When AsNi2P (space group C2/m) is calculated with PET-OMat-S (machine-learned potential), the wavenumber of the lowest-lying optical phonon at the Brillouin zone centre (negative if imaginary) is 80.24 1/cm.
When the neutral Va_Zn defect (site 1 of 2) in CdMgO6Zn4 (space group R3) (24 atoms/cell) is calculated with DFT (LDA) (remark: doubtful: the moment doesn't fit the electron count, so bands are partly filled on this k-mesh), the net μ_spin per cell is 1.286 Bohr magnetons and the largest atomic spin magnetic moment is 0.266 Bohr magnetons.
We ran DFT (LDA) on InN4Sc3 (space group P-43m) and found that its cell volume per atom is 14.2 Å³/atom.
When the Cd_Zn defect in Al3C3Zn (space group R3m) (Cd doping level: 25%) is calculated with RPBE (remark: doubtful), the electronic density of states near the Fermi level (within about 0.4 eV) is 0.396 states/eV per atom.
We ran PBEsol+U on the neutral O_i defect in Cu3Au-type Ir3V (32 atoms/cell) and found that its electronic density of states near the Fermi level (within about 0.4 eV) is 0.587 states/eV per atom.
When Mg2ZnCd3SSe5 (space group P3m1) is calculated with PBE+D3(BJ) (remark: doubtful: it includes the strain energy of another functional's geometry), the alloy formation enthalpy from the P3m1 parent compounds Mg2Zn4SSe5 and Mg2Cd4SSe5 is 20.32 meV/atom.
We ran MACE-MPA-0 (machine-learned potential) on CdLi2P2Zn(11-20) surface (space group R3m) (4.2 Å thin film) and found that its surface energy is 0.55 J/m2.
When the Sn_Nb defect in C6Hf5Nb (space group P-3m1) (sublattice concentration 1/4) is calculated with r2SCAN+D3(BJ), the substitution energy is 5.42 eV.
We ran GFN1-xTB (tight binding) on Ge substituting for C in a sheet of C (1 in 32) and found that its calculated HOMO-LUMO energy gap ΔEHL is 0.417 eV.
We ran DFT (LDA) on the neutral Va_As defect in cubic boron arsenide (in the arsenic-rich limit, using a cell of 32 atoms) (remark: doubtful: it includes the strain energy of another functional's geometry) and found that its formation energy E_f is 5.97 eV.
When AgW3 (space group Fm-3m) is calculated with DFT-PBEsol, the E_f is 0.67 eV per atom.
When CGePbSi(11-20) surface (space group R3m) (7.7 Å thin film) is calculated with DFT-PBE, the work function Φ is 4.20 eV.
We ran DFT-PBEsol on GaLuO3 (space group R3c) (remark: doubtful) and found that its hole conductivity effective mass (directional harmonic mean) is 4.707 m0.
We ran DFT-PBE on a (11-20) film of InAlP2 (about 8 Å thick ({110} on the underlying cubic axes), with As for the outermost P) and found that its valence band maximum below the vacuum level is 5.38 eV.
We ran DFT-PBE on GaY3N4 (space group P3m1) and found that its lattice parameter a is 3.764 Å and its c-axis length is 10.83 Å.
When the (001) surface of β-SnF2 (space group P212121) (12.3 Å film) is calculated with HSEsol, the CBM depth below vacuum is 1.99 eV.